According to RPBE ΔSCF on r2SCAN+rVV10 geometries, a surface Ru atom (bonded to 6 Al and 4 Ru, and to N and Hf of the adsorbate; 0.2 Å above the adsorbate-free surface's top heavy atom) beside intact adsorbed HfCp(NMe2)3 on clean RuAl(110) slab (surface concentration Γ = 1.00 nm⁻²) (remark: its lab check passed, but had no case like this; partly dissociated, with a bond stretched by over 18%; at best metastable, as a reacted form is lower) has a Ru 3d5/2 relative binding energy (substrate line set to zero) of 0.28 eV.